## alpha-Al2O3 (R-3c), Ge on Al's site next to Zr on Al's site, charge +1, spin 1/2, about C3 symmetry, nucleus: Al with 6 O at 1.82 to 2.03 Å, 3.76 Å from the atom with the most spin, mean of 3 alike
r2SCAN on HSE06 geometries results
remark: this charge is never the stable one
²⁷Al quadrupolar coupling constant: 3.60 MHz
integrated spin magnetization in the atom's Voronoi volume: 0.003 electrons